Simulation summary

crystal; symmetry; system; functional; remark; change in rigid work of separation per Ni atom relative to the pure crystal [eV]; maximum traction under rigid separation (estimated at the r2SCAN peak-traction opening) [GPa]; relative change in maximum cleavage stress with respect to the pristine crystal, estimated at the separation where the r²SCAN traction peaks [%]
Au; Fm-3m; cleavage through a sheet of Ni on Au sites in the (111) plane, 3.39 Ni per nm² or 1 per 4 primitive cells of the plane, neutral cell, cut between atomic planes 2.38 Å apart; RPBE on rescaled r2SCAN geometries; "not checked against measurements; may be of another magnetic state"; 0.58; 12.4; 27.3